Calculated properties

formula & space group & case & functional & result \\
\hline
SnSi5 (tin silicide) & #13 & in the GeSi5 lattice & HSE & calculated band gap 0.64 eV \\
MgZrPd2 intermetallic & #194 & - & vdW-DF-cx & volume 17.6 Å³/atom \\